Calculated properties

Formula & Symmetry & Theory & Excess of the least direct gap over the band gap by HSE06 with spin-orbit coupling [eV] & Narrowing of HSE06's band gap by spin-orbit coupling [eV] \\
\hline
AgBi$_{5}$Nb$_{4}$O$_{18}$ & #8 & HSE06 with spin-orbit coupling & 0.23 & 0.23 \\